DFT results

r²SCAN run on MnTi6S12 (space group C2/m, monoclinic) finished: electrons per atom (filled shells, Mn 3d) = 5.3, band centre from the Fermi level (filled shells, Mn 3d) = -3.57 eV, electrons per atom (filled shells, Ti 3d) = 2.7, band centre from the Fermi level (filled shells, Ti 3d) = -3.58 eV, electrons per atom (filled shells, S 3p) = 4.6, band centre from the Fermi level (filled shells, S 3p) = -3.65 eV
r2SCAN+rVV10 run on C5H8N2S (space group Cmcm) finished: electrons per atom (filled shells, S 3p) = 4.5, band centre from the valence band top (filled shells, S 3p) = -1.90 eV
r²SCAN run on Y4AlGe3 (space group Pmm2, orthorhombic) finished: electrons per atom (filled shells, Ge 4p) = 3.0, band centre from the Fermi level (filled shells, Ge 4p) = -2.72 eV
r²SCAN run on YZnGa5 (space group P4/mmm, tetragonal) finished: electrons per atom (filled shells, Y 4d) = 2.4, band centre from the Fermi level (filled shells, Y 4d) = -3.12 eV, electrons per atom (filled shells, Zn 3d) = 9.9, band centre from the Fermi level (filled shells, Zn 3d) = -8.23 eV, electrons per atom (filled shells, Ga 4s) = 1.2, band centre from the Fermi level (filled shells, Ga 4s) = -6.21 eV
r²SCAN run on CeHgF6 (space group Fm-3m, cubic) finished: electrons per atom (filled shells, Ce 5d) = 1.1, band centre from the valence band top (filled shells, Ce 5d) = -2.65 eV, electrons per atom (filled shells, Ce 4f) = 0.8, band centre from the valence band top (filled shells, Ce 4f) = -1.62 eV, electrons per atom (filled shells, Hg 5d) = 9.9, band centre from the valence band top (filled shells, Hg 5d) = -3.23 eV
r²SCAN run on YMgZr2 (space group P4mm, tetragonal) finished: electrons per atom (filled shells, Y 4d) = 2.4, band centre from the Fermi level (filled shells, Y 4d) = -1.14 eV, electrons per atom (filled shells, Zr 4d) = 3.1, band centre from the Fermi level (filled shells, Zr 4d) = -1.39 eV
r²SCAN run on ZrNbSb (space group Pnma, orthorhombic) finished: electrons per atom (filled shells, Sb 5p) = 3.5, band centre from the Fermi level (filled shells, Sb 5p) = -4.23 eV
r2SCAN+rVV10 run on Cs2TlTeSe (space group P21/m, monoclinic) finished: electrons per atom (filled shells, Cs 5p) = 6.0, band centre from the Fermi level (filled shells, Cs 5p) = -8.99 eV, electrons per atom (filled shells, Tl 6s) = 1.6, band centre from the Fermi level (filled shells, Tl 6s) = -5.81 eV, electrons per atom (filled shells, Tl 6p) = 1.6, electrons per atom (filled shells, Te 5s) = 1.8
r²SCAN run on Ca2Pd3AgAs4 (space group P-4m2, tetragonal) finished: electrons per atom (filled shells, Pd 4d) = 9.3, band centre from the Fermi level (filled shells, Pd 4d) = -3.53 eV, electrons per atom (filled shells, Ag 4d) = 9.8, band centre from the Fermi level (filled shells, Ag 4d) = -5.11 eV, electrons per atom (filled shells, As 4s) = 1.7, band centre from the Fermi level (filled shells, As 4s) = -11.25 eV
r2SCAN+U run on Cr7TiO12 (space group P1) finished: electrons per atom (filled shells, Cr 3d) = 4.1, band centre from the valence band top (filled shells, Cr 3d) = -3.92 eV, electrons per atom (filled shells, Ti 3d) = 2.1, band centre from the valence band top (filled shells, Ti 3d) = -3.59 eV, electrons per atom (filled shells, O 2p) = 5.0, band centre from the valence band top (filled shells, O 2p) = -5.38 eV
r2SCAN+rVV10 run on FrAs4O6I (space group P6/mmm, hexagonal) finished: electrons per atom (filled shells, As 4s) = 1.4, band centre from the valence band top (filled shells, As 4s) = -7.92 eV, electrons per atom (filled shells, As 4p) = 1.8, band centre from the valence band top (filled shells, As 4p) = -4.89 eV, electrons per atom (filled shells, O 2p) = 4.8, band centre from the valence band top (filled shells, O 2p) = -4.28 eV
r²SCAN run on TlPaOS2 (space group P4/mmm, tetragonal) finished: electrons per atom (filled shells, Pa 5f) = 1.6, band centre from the valence band top (filled shells, Pa 5f) = -2.29 eV, electrons per atom (filled shells, O 2p) = 4.4, band centre from the valence band top (filled shells, O 2p) = -3.84 eV, electrons per atom (filled shells, S 3p) = 4.5, band centre from the valence band top (filled shells, S 3p) = -1.62 eV
r²SCAN run on Y2Ga5 (space group C2/m, monoclinic) finished: electrons per atom (filled shells, Y 4d) = 2.1, band centre from the Fermi level (filled shells, Y 4d) = -2.26 eV, electrons per atom (filled shells, Ga 4s) = 1.0, band centre from the Fermi level (filled shells, Ga 4s) = -7.25 eV, electrons per atom (filled shells, Ga 4p) = 2.3, band centre from the Fermi level (filled shells, Ga 4p) = -3.35 eV
r2SCAN+rVV10 run on C5H4ClNO2 (space group P21/c, monoclinic) finished: electrons per atom (filled shells, C 2p) = 2.4, band centre from the valence band top (filled shells, C 2p) = -5.80 eV, electrons per atom (filled shells, H 1s) = 0.5, band centre from the valence band top (filled shells, H 1s) = -7.20 eV, electrons per atom (filled shells, O 2p) = 4.7, band centre from the valence band top (filled shells, O 2p) = -4.52 eV
r2SCAN+rVV10 run on AcHIBr (space group R3m, rhombohedral) finished: electrons per atom (filled shells, Ac 6d) = 1.8, electrons per atom (filled shells, Ac 5f) = 0.4, band centre from the valence band top (filled shells, Ac 5f) = -1.17 eV, electrons per atom (filled shells, H 1s) = 1.1, band centre from the valence band top (filled shells, H 1s) = -1.13 eV, electrons per atom (filled shells, I 5p) = 5.2
r2SCAN+rVV10 run on (HPOCl3)(AsF6) (space group Pnma, orthorhombic) finished: electrons per atom (filled shells, F 2p) = 5.6, band centre from the valence band top (filled shells, F 2p) = -2.21 eV
r2SCAN+rVV10 run on C6H8MnN8O4 (space group Pnnm, orthorhombic) finished: electrons per atom (filled shells, N 2p) = 3.2, band centre from the valence band top (filled shells, N 2p) = -5.85 eV, electrons per atom (filled shells, H 1s) = 0.5, band centre from the valence band top (filled shells, H 1s) = -8.50 eV
r²SCAN run on MgRh2SnO6 (space group R3) finished: electrons per atom (filled shells, Rh 4d) = 7.3, band centre from the valence band top (filled shells, Rh 4d) = -2.12 eV, electrons per atom (filled shells, Sn 5s) = 0.7, band centre from the valence band top (filled shells, Sn 5s) = -7.16 eV, electrons per atom (filled shells, Sn 5p) = 0.8, band centre from the valence band top (filled shells, Sn 5p) = -5.53 eV
r²SCAN run on Ni6BAs2 (space group P-62m) finished: electrons per atom (filled shells, As 4p) = 3.8, band centre from the Fermi level (filled shells, As 4p) = -5.64 eV
r²SCAN run on Sr2Ti2SbAsOF2 (space group I4mm, tetragonal) finished: electrons per atom (filled shells, As 4s) = 1.7, band centre from the valence band top (filled shells, As 4s) = -10.81 eV, electrons per atom (filled shells, As 4p) = 4.3, band centre from the valence band top (filled shells, As 4p) = -2.56 eV, electrons per atom (filled shells, O 2p) = 4.9, band centre from the valence band top (filled shells, O 2p) = -6.10 eV
r²SCAN run on Rb2K6Hg3O (space group C2/m, monoclinic) finished: electrons per atom (filled shells, Rb 4p) = 6.0, band centre from the Fermi level (filled shells, Rb 4p) = -13.29 eV, electrons per atom (filled shells, K 3p) = 5.9, band centre from the Fermi level (filled shells, K 3p) = -15.58 eV, electrons per atom (filled shells, Hg 5d) = 10, band centre from the Fermi level (filled shells, Hg 5d) = -7.64 eV
r2SCAN+rVV10 run on CrTiSe4 (space group P2/m, monoclinic) finished: electrons per atom (filled shells, Cr 3d) = 4.8, band centre from the Fermi level (filled shells, Cr 3d) = -2.13 eV, electrons per atom (filled shells, Ti 3d) = 2.7, band centre from the Fermi level (filled shells, Ti 3d) = -2.63 eV, electrons per atom (filled shells, Se 4p) = 4.4, band centre from the Fermi level (filled shells, Se 4p) = -2.71 eV
r2SCAN+rVV10 run on TlAgInBr5 (space group C2/c, monoclinic) finished: electrons per atom (filled shells, Tl 6s) = 2.0, band centre from the valence band top (filled shells, Tl 6s) = -4.14 eV, electrons per atom (filled shells, Tl 6p) = 0.8, electrons per atom (filled shells, Ag 4d) = 9.9, band centre from the valence band top (filled shells, Ag 4d) = -2.29 eV, electrons per atom (filled shells, In 5s) = 0.9
r²SCAN run on Nb6NiAs2 (space group P-62m, hexagonal) finished: electrons per atom (filled shells, Nb 4d) = 4.3, band centre from the Fermi level (filled shells, Nb 4d) = -2.56 eV, electrons per atom (filled shells, Ni 3d) = 8.7, band centre from the Fermi level (filled shells, Ni 3d) = -3.10 eV, electrons per atom (filled shells, As 4s) = 1.4, band centre from the Fermi level (filled shells, As 4s) = -12.58 eV